Computed values

hybrid DFT (HSE06) run on cubic boron phosphide, substitutional Ga on the B site (Ga(B)) finished: nearest-neighbour distance dNN of Ga (neighbour: P), charge 0 = 2.18 angstrom, displacement of Ga from the lattice site in charge state 0 = 0.02 angstrom